First-principles data

With HSE06 on r2SCAN geometries, we obtain for an In atom (bonded to 4 O at 2.02 to 2.13 Å) in amorphous InGaZnO4 (cooled at 270 K/ps) (defect-free, quenched sample 1) (remark: such values missed their lab check, which had only other elements; a learned potential made the glass) a C_Q(¹¹⁵In) of -214 MHz.
With LAK on r2SCAN geometries, we obtain for an In atom (bonded to 5 O; to 6 O without the defect; 3.25 Å from the defect) at interstitial H (charge -1; as H on metal; nearest metals In at 1.7 Å, In at 2.1 Å, Zn at 2.5 Å, In at 3.2 Å and In at 3.4 Å) in non-crystalline In–Ga–Zn oxide with [In]:[Ga]:[Zn] = 2:1:1 (remark: such values missed their lab check, which had only other elements; a learned potential made the glass; usually not the lowest form at this charge; includes a lasting rearrangement of the glass) a C_Q(¹¹⁵In) of -111 MHz.
Calculations on an In atom (bonded to 6 O at 2.14 to 2.34 Å) in amorphous In-Ga-Zn oxide (In:Ga:Zn = 5:1:6) (defect-free, quenched sample 3) with r2SCAN with semicore states (remark: such values missed their lab check, which had only other elements; a learned potential made the glass) yield a C_Q(¹¹⁵In) of -52 MHz.
With HSE06 on r2SCAN geometries, we obtain for an In atom (bonded to 5 O at 2.08 to 2.35 Å) in glassy In2O3 (defect-free, quenched sample 3) (remark: such values missed their lab check, which had only other elements; a learned potential made the glass) a C_Q(¹¹⁵In) of -216 MHz.
With r2SCAN, we obtain for an In atom (with a share of the trapped electrons; neighbours O at 2.15, 2.18, 2.19 and 2.20 Å; nearest metal In at 2.97 Å; 2.79 Å from the defect) at interstitial H (charge -1; as a hydroxyl; nearest metals In at 2.5 Å, In at 2.7 Å, In at 2.7 Å, In at 2.7 Å and In at 2.8 Å) in amorphous oxide of In and Ga in the atomic ratio 3:1 (remark: such values missed their lab check, which had only other elements; a learned potential made the glass; it may ionize in a larger cell; metals trap two of the electrons, and in HSE06 such forms are almost never as stable as charge +1) a C_Q(¹¹⁵In) of 250 MHz and a ηQ of 0.29.
With LAK on r2SCAN geometries, we obtain for an In atom (bonded to 5 O at 2.07 to 2.18 Å) in amorphous In-Zn oxide (In:Zn = 1:1) (defect-free, quenched sample 1) (remark: such values missed their lab check, which had only other elements; a learned potential made the glass) a C_Q(¹¹⁵In) of 88 MHz.
Calculations on an In atom (bonded to 6 O at 2.11 to 2.29 Å) in non-crystalline In–Ga–Zn oxide with [In]:[Ga]:[Zn] = 3:1:2 (defect-free, quenched sample 6) with r2SCAN (remark: such values missed their lab check, which had only other elements; a learned potential made the glass) yield a C_Q(¹¹⁵In) of -182 MHz and a ηQ of 0.61.
With LAK on r2SCAN geometries, we obtain for an In atom (bonded to 5 O at 2.01 to 2.21 Å) in non-crystalline In–Ga–Zn oxide with [In]:[Ga]:[Zn] = 4:2:3 (defect-free, quenched sample 3) (remark: such values missed their lab check, which had only other elements; a learned potential made the glass) a C_Q(¹¹⁵In) of -152 MHz.